compound, space group, case, functional, result
rhombohedral Sc₂O₃, #167, uniaxially strained by -2% along [1-100], rigid-ion Morse (force field), frequency of the lowest Γ-point optical mode (negative values denote imaginary frequencies) 260.4 1/cm
orthorhombic SrGa₂Se₄, #66, -1.2% (010) biaxial strain, r2SCAN, effective mass of electrons 0.35 m_e
rhombohedral HfMoCN, #160, -, revPBE, average DOS within approximately ±0.2 eV of the Fermi level 0.513 states/eV per atom
WVS₄, -, nanosheet, PBE+SOC, WF 5.84 eV